First-principles data

Ti<sub>4</sub>MoC<sub>5</sub> [P6<sub>3</sub>/mmc, #194], temperature: 300; scattering in proportion to the density of states in r²SCAN with spin-orbit coupling; thermopower of the undoped material at 300 K with DOS-proportional scattering 23 μV K⁻¹
K2NiF4-type Ca2SiO4 [I4/mmm]; r²SCAN+U; ρ 3.86 g/cm3; vs measured: Ca2SiO4 (belite): density 3.28 g/cm³
Ca<sub>3</sub>(BO<sub>3</sub>)<sub>2</sub> (tricalcium borate) [R-3c, #167]; r²SCAN; calculated band gap volume deformation potential -6.24 eV; bandgap shift per unit pressure 72.2 meV per GPa; calculated hydrostatic deformation potential of the lowest direct gap (dE_g^dir/dlnV) -6.61 eV
CuIn<sub>5</sub>S<sub>8</sub> [P-42m, #111]; r²SCAN; average volume per atom 24.9 Å3/atom